DFT results

With DFT-r2SCAN, we obtain for Sc2PdO (space group C2/m) a states at the Fermi level of 0.53 per eV per atom.

With DFT-r2SCAN, we obtain for Zr6CuGa2 (space group P-62m) a width of hyperbolic range of 0.00 eV and a mean interband ε2 from 800 to 2500 nm of 27.

With DFT-HSE06, we obtain for EuBr2F (space group P63/mmc) a calculated band gap of 0.97 eV.

Calculations on ScZrCd₆ (space group P6̄m2, No. 187) with DFT-r2SCAN yield an interband ε2 (3 eV) of 9.4 and an interband ε2 (5 eV) of 11.

With DFT-r2SCAN, we obtain for Zr₅Zn₄Ga (space group P4/mmm, No. 123) a formation energy of -0.35 eV per atom.

Calculations on Mg4PdGa (space group I422) with DFT-r2SCAN yield a mean Bader basin volume (Mg) of 10.2 Å³, a mean Bader basin volume (Pd) of 39.1 Å³ and a mean Bader basin volume (Ga) of 35.0 Å³.

With DFT-r2SCAN, we obtain for Sc12Ni6Al (space group Im-3) a states at the Fermi level per eV per atom of its element (Sc 3d) of 0.93, a states at the Fermi level per eV per atom of its element (Ni 3d) of 0.38 and a states at the Fermi level per eV per atom of its element (Al 3p) of 0.37.

Calculations on Rb₂CoAgH₆ (space group P3̄m1, No. 164) with DFT-r2SCAN yield an electron mass (in the ab plane) of 1.5 m_e and an electron mass (along c) of 0.60 m_e.

Calculations on CsAuO2 (space group Cmcm) with DFT-r2SCAN yield a formation energy of -0.90 eV per atom.

Calculations on AgPdIO6 (space group P-31c) with DFT-r2SCAN yield a r2SCAN gap without the coupling of 1.05 eV.

Calculations on Tl₂SrI₈ (space group C2/m, No. 12) with r2SCAN+rVV10 yield an electrons per atom (filled shells, Tl 6s) of 1.3, a band centre from the valence band top (filled shells, Tl 6s) of -6.21 eV, an electrons per atom (filled shells, Tl 6p) of 1.6, an electrons per atom (filled shells, I 5p) of 5.3 and a band centre from the valence band top (filled shells, I 5p) of -1.38 eV.

With r2SCAN+rVV10, we obtain for Ba₃Ta₂S₈ (space group R3̄m, No. 166) an elastic constant (C11) of 60.8 GPa, an elastic constant (C12) of 27.3 GPa, an elastic constant (C13) of 30.5 GPa, an elastic constant (C33) of 102 GPa, an elastic constant (C44) of 14.0 GPa and an elastic constant (C14) of 0.3 GPa.